Calculated properties

r2SCAN run on Cs3TlI4 (R-3m) finished: ρ = 4.21 g/cc, energy relative to competing phases = 12 meV/atom, cohesive energy per atom = 2.66 eV/atom
r2SCAN+U+rVV10 run on WO2Cl2 (Pmc2_1) finished: ρ = 4.62 g/cc, energy relative to competing phases = -16 meV/atom [measured: WO2Cl2 (orthorhombic): density = 4.67 g/cm³ (298 K)]
r2SCAN run on TaCoNaS3 (P3m1) finished: ρ = 5.62 g/cc, energy relative to competing phases = 57 meV/atom, cohesive energy per atom = 4.82 eV/atom
r2SCAN+rVV10 run on TiP3N6 (P2_1) finished: ρ = 3.59 g/cc, energy relative to competing phases = 120 meV/atom, cohesive energy per atom = 5.12 eV/atom
r2SCAN+rVV10 run on Fe2TaAs3 (Pnma) finished: ρ = 9.17 g/cc, energy relative to competing phases = 221 meV/atom, cohesive energy per atom = 4.67 eV/atom, D(E_F) = 0.60 per eV per atom
r2SCAN run on Ba2As (I-42d) finished: ρ = 4.61 g/cc, cohesive energy per atom = 3.43 eV/atom, D(E_F) = 0.163 per eV per atom
r2SCAN+rVV10 run on NiZn3S5 (P2_1) finished: ρ = 4.26 g/cc, energy relative to competing phases = 108 meV/atom, cohesive energy per atom = 3.51 eV/atom
r2SCAN run on WYBa3As5 (P-1) finished: ρ = 5.60 g/cc, energy relative to competing phases = 95 meV/atom, cohesive energy per atom = 4.36 eV/atom